First-principles data

Q: What does DFT (r2SCAN) give for a free-standing 0.96 nm diameter [111] nanowire of OsAl (Pm-3m) (28 atoms per repeat, as Al14Os14)?
A: The fraction of bulk bonds broken in the ideal cut (bond cutoff 3.12 Å) is 27 % and the proportion of under-coordinated atoms in the unrelaxed, as-cut geometry is 71 %.